Simulation summary

RPBE//rev-vdW-DF2 gives the reaction CO2* → CO* + O* on Mo/N-terminated β-Mo2N(001) (remark: the barrier may be too low, as DFT didn't follow the whole path) a barrier height from the adsorbed reactant to the transition state of 0.64 eV and a TS energy vs. gas-phase reactant of -0.31 eV.